First-principles data

| Crystal | Space group | Method | Calculated band gap [eV] |
|---|---|---|---|
| In6AsP5 | P3m1 | HSE06 with spin-orbit coupling | 1.1 |
| KPd4Pt4Si8 | P4 | r²SCAN | 0.0 |